Q: What does r²SCAN+rVV10 with HSE06 band edges give for Ni incorporated on the Pa sublattice in cubic RbPaS₃ [Pm3̄m]?
A: The unpaired-spin count for q = -3 is 2.